r2SCAN predicts that melilite-type Sr2MgSi2O7 has a density ρ of 3.68 g/cm^3, a decomposition energy (negative if stable) of -18 meV atom⁻¹ and an E_coh per atom of 6.12 eV/atom.